Mg3HgS4 (P-43m) by HSE06 -> theoretical electronic band gap 3.00 eV